{"compound": "ScMg2Sn", "space_group": "#123", "method": "r2SCAN", "wavelength (dip in reflectance) [nm]": 630, "reflectance (dip in reflectance) [%]": 50}